DFT results

We ran HSE06 (partly with r²SCAN force constants) + T-matrix and Boltzmann transport on Ag on Zn's site in wurtzite ZnO in P63mc (charge -1, no free-carrier scattering, 1e20 defects/cm³, averaged over directions) (remark: the same calculation in r2SCAN missed its lab check on dopants that give free carriers; the defect's scattering is probably a little low) and found that its κph at 300 K for a 20 nm phonon-boundary scattering length is 9.02 W m⁻¹ K⁻¹, its κph at 300 K for a 100 nm phonon-boundary scattering length is 15.6 W m⁻¹ K⁻¹ and its κph at 300 K for a 1000 nm phonon-boundary scattering length is 22.5 W m⁻¹ K⁻¹.